First-principles data

(Ca, Ge)-codoped w-GaN with Ca on 8.33% and Ge on 8.33% of cation sites, relaxed lattice parameters and positions (zero stress), one Ga40Ca4Ge4N48 SQS, no configurational averaging
functional: r2SCAN+rVV10
remark: not checked against measurements
lattice constant a: 3.218 Å
lattice constant c: 5.232 Å